DFT results

According to DFT-LDA, antimony substituting for germanium (SbGe) in ordered Ge0.25Si0.75 (space group R-3m, no. 166) (1 in 8) (remark: doubtful: it includes the strain energy of another functional's geometry) has a substitution energy of 0.94 eV.

According to GGA-PBE, silver substituting for lithium (AgLi) in NaTl-type LiAl (1 in 16) has a substitution energy of 0.34 eV.

According to optB88-vdW, antimony substituting for tungsten (SbW) (site 2 of 2) in WN (space group P6_3/mmc, no. 194) (1 in 16) (remark: doubtful: it includes the strain energy of another functional's geometry) has a substitution energy of 3.78 eV.

According to DFT-LDA, antimony substituting for silicon (SbSi) (next to 4 Pd and 4 Pt) in ordered PtPdGe0.5Si0.5 (space group Cm, no. 8) (1 in 6) (remark: doubtful: it includes the strain energy of another functional's geometry) has a substitution energy of 1.65 eV.